crystal, space group, system, theory, remark, highest Γ-point phonon frequency [cm⁻¹]
LuNbAl4, #216, -, MACE-MPA-0 (machine-learned potential), without LO-TO splitting, 448
PtNiSi, P42/mmc, -, MACE-MPA-0 (machine-learned potential), without LO-TO splitting, 372
MgGa3O, Pm-3m, -, MACE-MPA-0 (machine-learned potential), without LO-TO splitting, 209
CaCuB, P-6m2, -, GGA-PBEsol, without LO-TO splitting, 419
Zn2GeTe4, #121, +0.75% uniaxial strain along [100], r²SCAN, without LO-TO splitting, 224
Y2NiMg, P4/mmm, -, GGA-PBEsol, without LO-TO splitting, 217
Na2HgF5, #123, -, GGA-PBEsol, without LO-TO splitting, 522
LaCuAl2Ga, #107, +1.5% biaxial strain in the (001) plane, GGA-PBEsol, without LO-TO splitting, 297
SrPb5S6, #12, at 1.5 GPa, PET-OMAD-S (machine-learned potential), without LO-TO splitting, 234
Ti2Ta, #63, -, MACE-MPA-0 (machine-learned potential), without LO-TO splitting, 178
CdHg2Zn2Se5, R3m, -, r²SCAN, without LO-TO splitting, 223
ordered SnS0.25Se0.25Te0.5, #160, -, GGA-PBEsol, without LO-TO splitting, 190
YNi2Ga2C, #123, -, r²SCAN, without LO-TO splitting, 372
MgHg2SSe2, #36, -, GGA-PBEsol, without LO-TO splitting, 347
ordered CdS0.75Se0.25, #115, -, r2SCAN+D3(BJ), without LO-TO splitting, 290
Mg3ZnO4, Cmmm, at 4 GPa, GGA-PBEsol, without LO-TO splitting, 573
ordered CsSr0.5Ca0.5H3, #225, -, r²SCAN, without LO-TO splitting, 1251
Ca2Sn (dicalcium stannide), #225, on the lattice of Ca2Ge, PET-OMat-S (machine-learned potential), without LO-TO splitting, 199
AuAg2In, I4/mmm, -, r²SCAN, without LO-TO splitting, 143
Rb4ZnSb2, #166, -, PET-MAD-S 1.6 (machine-learned potential), without LO-TO splitting, 289
Mn2InGa, P4/mmm, -, HSE, without LO-TO splitting, 191
TiVC2, #194, -, MACE-MPA-0 (machine-learned potential), without LO-TO splitting, 617
Cu2CaGeS2Te2, Fmm2, -, GGA-PBEsol, without LO-TO splitting, 366
Sr4ZnIn, #123, -, AM05, without LO-TO splitting, 119